First-principles data

Calculations on Ti6PtTe2 (space group P-62m) with r2SCAN+SOC yield a calculated band gap Eg of 0.00 eV.
Calculations on Fe3N2 (space group Pnma) with DFT-HSE06 yield a calculated band gap Eg of 0.00 eV.
With DFT-HSE06, we obtain for GaInAsSb (110) (space group P2221) (d_slab = 17.3 Å) a calculated band gap Eg of 0.95 eV.
Calculations on NbScN2 (11-20) (space group P63/mmc) (d_slab = 7.6 Å) with DFT-HSE06 (remark: doubtful: the k-points may have missed a band edge, or a crossing of bands) yield a calculated band gap Eg of 0.23 eV.
With EV93, we obtain for a slab model of the (10-10) surface of W6Ta (film thickness ~10 Å, {541}-oriented with respect to the parent cubic axes, Nb in place of the outermost W) a calculated band gap Eg of 0.00 eV.
With DFT-r2SCAN, we obtain for a (110) film of Cr3Pd2 (about 8 Å thick, with Fe for the outermost Cr) (remark: doubtful) a calculated band gap Eg of 0.00 eV.
Calculations on an ultrathin sheet of ReMoTiS6 (space group Cm) (1-layer) with HSEsol yield a calculated band gap Eg of 0.00 eV.
With BEEF-vdW, we obtain for CdCaBaPAs (110) (space group Cmc21) (d_slab = 12.7 Å) a calculated band gap Eg of 0.76 eV.